DFT results

Compound  Symmetry  System  Functional  Result
h-BN  P63/mmc  C on N's site, at the measured lattice, charge -1  DFT (r2SCAN)  q_Bader(B) averaged over 3 atoms 1.5 Å from the defect center 2.10 e; q_Bader(N) averaged over 6 atoms 2.5 Å from the defect center -2.22 e; q_Bader(B) averaged over 3 atoms 2.9 Å from the defect center 2.21 e; q_Bader(B) averaged over 2 atoms 3.3 Å from the defect center 2.22 e; Bader charge on a single N atom at 3.6 Å from the defect centre -2.22 e
α-quartz SiO2  -  B–C defect pair (BSi–CO), charge +1, atom: B with 2 O at 1.33 to 1.34 Å and 1 C at 1.59 Å, part of the defect  DFT (r2SCAN)  net Bader charge on B in the ground state 2.27 e